Ga2AlN3 (space group Cmc21), neutral N vacancy, N-rich by r2SCAN meta-GGA → E_form 4.75 eV